Computed values

crystal	system	method	result
(100)-oriented silicon with a bare surface of tilted dimers in p(2×2) periodicity	etch step CH2F2(g) → CH2F (on 1 Si) + F (on 1 Si) (CH2F2 breaking its C-F bond), in-plane cell area of 1.18 nm²	r2SCAN+rVV10	change in the cell's outward dipole (at the transition state, from the surface before the step) 0.20 e Å; Hirshfeld charge of the reacting C atom (at the transition state) 0.17 e; Hirshfeld charge of the reacting F atom (at the transition state) -0.08 e; change in the cell's outward dipole (with the products adsorbed, from the surface before the step) -0.06 e Å
α-cristobalite SiO2(101) at a single-silanol coverage of 4.9 groups/nm²	etch step (*O)3SiF + COF2(g) → (*O)2SiF2 + *OCOF (COF2 breaking the Si-O back bond), in-plane cell area of 1.63 nm²	r2SCAN+rVV10	change in the cell's outward dipole (with the products adsorbed, from the surface before the step) -0.13 e Å